DFT results

## triclinic C8H19N2O2PS2 in #2
r2SCAN+rVV10 results
nearest neighbours (H–N): 1.02 Å
nearest neighbours (C–H): 1.09 Å
nearest neighbours (C–N): 1.33 Å
nearest neighbours (C–O): 1.48 Å
nearest neighbours (P–O): 1.58 Å
nearest neighbours (C–S): 1.69 Å